Simulation summary

crystal; symmetry; theory; V/N [Å³/atom]
orthorhombic IrMgSi; Pnma; r²SCAN; 15.4